DFT results

RuSbS in P2_1/c | DFT (PBEsol) | mean distance from the Ru site to its 3 nearest neighbours: 2.332 Å
RuV3O6 in R3m | DFT (PBE) (remark: doubtful) | mean distance from the Ru site to its 3 nearest neighbours: 1.943 Å